DFT results

RbBe2BO3F2 (R32), neutral Be vacancy, 36-atom cell / r2SCAN+D3(BJ) / total spin moment ms of the cell: 2 μB / highest spin moment of any atom: 0.403 μB
Zn2CdO3 (R3), P incorporated on the O sublattice (site 2 of 4), 1/12 substitution / BLYP / total spin moment ms of the cell: 1 μB / highest spin moment of any atom: 0.520 μB
TiZr2HfO8 (Pm), neutral vacant Zr site (site 1 of 2), 24-site supercell / r2SCAN / total spin moment ms of the cell: 4 μB / highest spin moment of any atom: 0.930 μB
Al2GaIn2N5 (R3m), Mg incorporated on the In sublattice (site 2 of 2), 1/6 substitution / PBE (remark: doubtful) / total spin moment ms of the cell: 0.000 μB / highest spin moment of any atom: 0.000 μB
ordered In0.5Ga0.5Se (R3m), Pb incorporated on the Ga sublattice, (0001) biaxial strain ε∥ = +2% (ordered-cell indexing), 14.3% Pb / optB86b-vdW (remark: doubtful) / total spin moment ms of the cell: 0.479 μB / highest spin moment of any atom: 0.059 μB
ErCu2Y (Fm-3m), Au incorporated on the Cu sublattice, 1/16 substitution / PBEsol (remark: doubtful) / total spin moment ms of the cell: 20.77 μB
r-BN (R3m), neutral N vacancy, 32-atom cell / HSE06 (remark: doubtful) / total spin moment ms of the cell: 0.997 μB
Cr2O3 (R-3c), neutral H interstitial, 40-site supercell / LDA / total spin moment ms of the cell: 1 μB / highest spin moment of any atom: 2.832 μB
InTe, Cd substituting for In in a sheet, 1 in 18 / HSEsol (remark: doubtful) / total spin moment ms of the cell: 1 μB
TaAlBa2O6 (P4/mmm), neutral vacant Ta site, 40-site supercell / LDA / total spin moment ms of the cell: 5 μB / highest spin moment of any atom: 0.552 μB
AlGaIn2O6 (P-6m2), Cd incorporated on the In sublattice, 1/6 substitution / PBEsol / total spin moment ms of the cell: 1 μB / highest spin moment of any atom: 0.089 μB
ordered Sc0.75In0.25N (Pmmm), C incorporated on the N sublattice (site 3 of 5), 1/16 substitution / SCAN (remark: doubtful: the moment doesn't fit the electron count, so bands are partly filled on this k-mesh) / total spin moment ms of the cell: 0.750 μB / highest spin moment of any atom: 0.199 μB
Sc2Ge2Te5 (P-3m1), Al incorporated on the Ge sublattice, 1/8 substitution / LDA (remark: doubtful) / total spin moment ms of the cell: 0.000 μB / highest spin moment of any atom: 0.000 μB
Al8P4Sb3As (R3m), neutral vacant Sb site, 32-site supercell / PBE+D3(BJ) (remark: doubtful) / total spin moment ms of the cell: 0.333 μB / highest spin moment of any atom: 0.111 μB
Ga5InN6 (P3m1), neutral N vacancy (site 2 of 6), 48-atom cell / r2SCAN+D4 (remark: doubtful) / total spin moment ms of the cell: 0.375 μB / highest spin moment of any atom: 0.020 μB
ZnSnAs2 (P3m1), neutral Zn vacancy, 36-atom cell / HSE06@PBE / total spin moment ms of the cell: 0.000 μB / highest spin moment of any atom: 0.000 μB
Mn2Na14O9 (P-3), neutral vacant Na site (site 1 of 3), 25-site supercell / PBEsol / total spin moment ms of the cell: 9 μB / highest spin moment of any atom: 4.087 μB
ordered Ga0.5Al0.5N (Cm), neutral vacant N site (site 3 of 6), 24-site supercell / PBEsol (remark: doubtful) / total spin moment ms of the cell: 0.290 μB / highest spin moment of any atom: 0.053 μB
wurtzite BP (P63mc), neutral B-on-P antisite, 36-atom cell / LDA (remark: doubtful) / total spin moment ms of the cell: 0.246 μB / highest spin moment of any atom: 0.027 μB
Ta2HfMgO8 (P2), neutral Li interstitial, 24-site supercell / HSEsol (remark: doubtful) / total spin moment ms of the cell: 0.250 μB / highest spin moment of any atom: 0.066 μB
MoO2Br2, Cl incorporated on the O sublattice (site 2 of 2) in a sheet, dopant: Cl, 25% / r2SCAN / total spin moment ms of the cell: 1 μB / highest spin moment of any atom: 0.684 μB
AlB2N3 (I-4m2), Cd incorporated on the Al sublattice, 1/5 substitution / PBE+D3(BJ) / total spin moment ms of the cell: 0.999 μB / highest spin moment of any atom: 0.110 μB
InAuBaAs2 (P3m1), neutral vacant Ba site, 30-site supercell / PBE+D3(BJ) / total spin moment ms of the cell: 0.001 μB / highest spin moment of any atom: 0.000 μB
Ba2CuScO4 (P4/mmm), neutral Sc interstitial, 32-atom cell / PBEsol / total spin moment ms of the cell: 1 μB / highest spin moment of any atom: 0.314 μB